Calculated properties

crystal; symmetry; system; method; remark; residual resistivity [μΩ cm]; residual resistivity per defect concentration [μΩ cm per % of sites]
W2N; I41/amd; randomly distributed substitutional H on N sites, N-site fraction 36%, overall site fraction 12.0/100, no phonons, direction-averaged; PBEsol + Kubo-Greenwood; not checked against measurements; 78.6; 6.6